First-principles data

| formula | symmetry | case | functional | remark | vacuum work function [eV] |
|---|---|---|---|---|---|
| NiNbP2 | No. 194 | (10-10)-oriented surface, 11.6 Å slab | r2SCAN+rVV10 | - | 5.02 |
| Au6Zn8Ga | No. 148 | (10-11)-oriented surface, 11.9 Å slab | GAM | doubtful: the cells may differ in a second way, such as a distortion that only some of them made, so their differences needn't come from the stated change | 4.37 |